Computed values

a shorted capacitor of wurtzite Al0.86B0.14N (0001) between N-ended WN(0001) electrodes, 8 cation planes thick, ordered alloy with zigzag chains of the rarer cation, NiAs-type WN strained to fit the film, abrupt single-domain model
functional: r2SCAN+rVV10
remark: this method missed its lab check; the electrode is strained by up to 5.5%; an electrode reconstructed; includes any change in the interface's bonding
ferroelectric modulation of the electron barrier height (polarisation away from minus towards the electrode): -0.52 eV
eff. screening length: -0.016 Å

zinc-blende CdTe (F-43m), K on Cd's site
functional: DD-RSH-CAM
remark: a lower state may be missing; a further charge may be stable; this method missed its lab check
maximum stable charge state: 1 e
minimum stable charge q$_{min}$: -1 e